{"formula": "K5H4F", "sg": "Immm", "xc": "HLE17", "effective mass of electrons [mₑ]": 0.78}
{"formula": "LuScBiTe", "sg": "P1", "xc": "PET-OMAD-S (machine-learned potential)", "atomic volume [Å³/atom]": 26.7}
{"formula": "barium calcium germanide (BaCa3Ge8)", "sg": "R32", "xc": "GGA-PBEsol", "remark": "without LO-TO splitting", "ω_max(Γ) [cm^-1]": 251}
{"formula": "PbLaAgSeTe2", "sg": "Cmcm", "xc": "LDA", "theoretical band gap [eV]": 0.89}
{"formula": "scandium bismuth oxide (ScBiO3)", "sg": "C2/m", "xc": "mBJ", "theoretical band gap [eV]": 3.24}
{"formula": "In2Ga2NP2As", "sg": "Pmm2", "xc": "HSE06", "theoretical band gap [eV]": 0.00}
{"formula": "Hg2Zn3S2Te3", "sg": "R3m", "xc": "GGA-PBEsol", "remark": "without LO-TO splitting", "ω_max(Γ) [cm^-1]": 310}
{"formula": "chromium tantalum carbide (Cr2Ta2C3)", "sg": "C2/m", "case": "under biaxial strain of +2% in the (010) plane", "xc": "HSE06", "theoretical band gap [eV]": 0.00}
{"formula": "TeSe2", "sg": "C2/m", "case": "uniaxial strain ε = -1% along [001]", "xc": "HSE06+D3(BJ)", "remark": "doubtful: it relaxed to a cell whose proportions differ from the given one's by over 8%", "atomic volume [Å³/atom]": 25.8}
{"formula": "SrCa3Te2S2", "sg": "Cmmm", "case": "+1.5% biaxial strain in the (001) plane, other dimensions held", "xc": "r²SCAN", "elastic strain energy [meV atom⁻¹]": 4.370, "mean in-plane stress σ∥ (positive = tensile) [GPa]": 1.547}
{"formula": "Ca-Pd-Ni-Zn compound Ca2PdNiZn", "sg": "Imm2", "case": "under biaxial strain of -1.5% in the (001) plane", "xc": "r2SCAN+rVV10", "electronic DOS in a window of about ±0.2 eV centered on the Fermi energy [states/eV per atom]": 0.439, "elastic strain energy [meV atom⁻¹]": 2.935, "mean in-plane stress σ∥ (positive = tensile) [GPa]": -1.563}
{"formula": "Ca4SiGeO8", "sg": "F222", "xc": "GGA-PBEsol", "B0 [GPa]": 101}
{"formula": "Zr-Al compound Zr2Al", "sg": "I4/mcm", "case": "+4.5% axial strain along [100] at fixed cross-section", "xc": "r²SCAN", "electronic DOS in a window of about ±0.2 eV centered on the Fermi energy [states/eV per atom]": 1.132, "elastic strain energy [meV atom⁻¹]": 18.39, "longitudinal stress in uniaxial tension (+) or compression (−) [GPa]": 6.136}
{"formula": "MgCdZn2Se2S2", "sg": "C2", "xc": "HSE06", "theoretical band gap [eV]": 2.71}
{"formula": "L12 MnNi3", "sg": "Pm-3m", "case": "+1.6% biaxial strain in the (001) plane", "xc": "GGA-PBEsol", "lowest ω_opt(Γ) (< 0 if imaginary) [cm^-1]": 205.8}
{"formula": "NbAl5", "sg": "Amm2", "xc": "GGA-PBEsol", "B0 [GPa]": 108}
{"formula": "Ta2Li", "sg": "P21/m", "case": "at 10 GPa", "xc": "r²SCAN", "atomic volume [Å³/atom]": 16.0}
{"formula": "Mg3Zn5S5Se3", "sg": "P3m1", "xc": "GAM", "effective mass of electrons [mₑ]": 0.20}
{"formula": "Cs2SrMgI2Br4", "sg": "I4/mmm", "xc": "HSE06", "effective mass of electrons [mₑ]": 0.30}
{"formula": "Mg-Sc-Ti compound MgScTi", "sg": "P3m1", "xc": "HSE12", "lowest ω_opt(Γ) (< 0 if imaginary) [cm^-1]": 100.2}
{"formula": "Li2MgCdSb2", "sg": "P-4m2", "xc": "TASK", "remark": "doubtful", "effective mass of electrons [mₑ]": 0.25}
{"formula": "calcium platinum selenide (CaPtSe6)", "sg": "P-1", "case": "at the lattice parameters of BaPtSe6", "xc": "r²SCAN", "remark": "doubtful", "mean high-frequency relative permittivity": 7.194, "long-wavelength refractive index n∞ averaged over polarisation directions": 2.682}
{"formula": "Cu3In3SiSe8", "sg": "P-4", "case": "on the lattice of Cu3Ga3SiSe8", "xc": "HSE06", "theoretical band gap [eV]": 1.66}
{"formula": "Fe-Pd-Al compound Fe2PdAl3", "sg": "P-3m1", "xc": "MACE-MPA-0 (machine-learned potential)", "Hill-averaged shear modulus GH [GPa]": 74.09, "Hill-averaged Young's modulus [GPa]": 188.6, "largest normal-mode wavenumber at the simulation cell's Brillouin-zone center [cm^-1]": 299.6, "excess enthalpy over a mechanical mixture of Pm-3m FeAl and Pm-3m PdAl [meV atom⁻¹]": 28.32, "Poisson's ratio from the Hill-averaged bulk and shear moduli": 0.273, "longitudinal wave velocity of the polycrystalline aggregate [km/s]": 6.008}